crystal; space group; case; functional; remark; result; experiment
AgCsS; P6₃/mmc, no. 194; -; LDA; -; hole mass (harmonic mean over directions) 0.169 m_e; -
ilmenite-type MnNaCl₃; -; biaxial ε_∥ = -1.5%, (11-20) plane; r2SCAN+rVV10; -; largest spin moment on one atom 4.575 μB; -
Ta₂Si; P-3m1, no. 164; biaxial ε_∥ = -2%, (10-10) plane; r²SCAN; -; "lattice constant c 5.322 Å; density 12.44 g/cm³; mean distance to the nearest neighbour 2.521 Å; shortest distance from Ta to its first shell of neighbours 2.521 Å; longest distance from Ta to its first shell of neighbours 2.860 Å; strain normal to the (10-10) plane 3.204 %"; unstrained Ta2Si (C16, I4/mcm): density = 13.5 g/cm³
RhMo₂Nb₂Ta; I4mm, no. 107; P = 12 GPa; r²SCAN; -; density of states within about 0.4 eV of the Fermi level 0.616 states/eV per atom; -
ZrSn2Se6; C2/m; -; PET-OMat-S (machine-learned potential); doubtful: it includes the strain energy of another functional's geometry; formation energy -0.63 eV per atom; -
Pb₂Rb₂STe₂; C2/m, no. 12; -; r²SCAN; -; mean electron effective mass 0.61 electron masses; -
ZrAg4; I4/m; -; r²SCAN; -; "density 9.663 g/cm³; mean distance to the nearest neighbour 2.913 Å; mean distance from Zr to its 12 nearest neighbours 2.938 Å"; -
GeSi₅C₆; P-4m2, no. 115; -; M11; -; calculated band gap 6.89 eV; -